Compound  Symmetry  System  Theory  Remark  Result
Si$_{3}$C$_{2}$Ge  I$\bar{4}$m2, #119  -3% isotropic strain within the (001) plane  DFT-LDA  -  mean density of states in a window of roughly ±0.2 eV centred on E$_{F}$ 0.234 states/eV per atom; ⟨σ$_{∥}$⟩ (tension positive) -7.609 GPa
TaNb2C3  Immm  -  DFT (PBE)  -  mean density of states in a window of roughly ±0.2 eV centred on E$_{F}$ 0.323 states/eV per atom
SrPd$_{2}$As$_{2}$  I4/mmm, #139  +3% isotropic strain within the (001) plane  DFT (PBEsol)  doubtful: the k-mesh, or the interpolation on it, may be too coarse  mean density of states in a window of roughly ±0.2 eV centred on E$_{F}$ 0.395 states/eV per atom
NiTa$_{2}$  Fm$\bar{3}$m, #225  -  DFT-LDA  -  mean density of states in a window of roughly ±0.2 eV centred on E$_{F}$ 1.221 states/eV per atom; mean carrier speed at the Fermi energy 3.225 10⁵ m/s
Cd$_{4}$GeS$_{3}$Te$_{2}$  I4mm, #107  -  DFT-LDA  -  mean density of states in a window of roughly ±0.2 eV centred on E$_{F}$ 0.135 states/eV per atom
AuCuFe$_{2}$Bi$_{2}$  P$\bar{4}$m2, #115  -  DFT (PBE)  -  mean density of states in a window of roughly ±0.2 eV centred on E$_{F}$ 0.898 states/eV per atom; spin polarization near E$_{F}$ -53.18 %; largest on-site spin moment 2.544 Bohr magnetons
bcc aluminium  -  -  r2SCAN+rVV10  -  mean density of states in a window of roughly ±0.2 eV centred on E$_{F}$ 0.388 states/eV per atom; mean carrier speed at the Fermi energy 16.53 10⁵ m/s
FeCoPdIr  Pmmm, #47  -  BLYP  -  mean density of states in a window of roughly ±0.2 eV centred on E$_{F}$ 1.084 states/eV per atom; mean carrier speed at the Fermi energy 3.173 10⁵ m/s; spin polarization near E$_{F}$ 7.52 %; largest on-site spin moment 2.690 Bohr magnetons